DFT results

a-InGaZnO4 at a low density of 4.75 g/cm³, In atom (neighbours O at 2.05, 2.07, 2.10, 2.21 and 2.23 Å; nearest metal Ga at 2.91 Å; 3.51 Å from the defect) at interstitial H (charge 0; as H on metal; nearest metals Zn at 1.6 Å, In at 2.1 Å, Zn at 3.2 Å, In at 3.5 Å and Ga at 3.6 Å); HSE06 on r2SCAN geometries (remark: a learned potential made the glass; the structure isn't a minimum in HSE06; this form is never the stable one in HSE06); s-projected atomic spin population (PAW sphere) -0.001 electrons; n_p↑ − n_p↓ within the atomic PAW sphere -0.002 electrons; n_d↑ − n_d↓ in the atom's PAW sphere 0.000 electrons
Si at the (11-21)[1-100] symmetric tilt grain boundary of hcp Ru, substituting on the most open Ru site, one solute atom per 0.84 nm²; r²SCAN (remark: this method missed its lab check); dopant or impurity segregation energy, bulk Ru substitutional site as zero (negative if trapped) -0.71 eV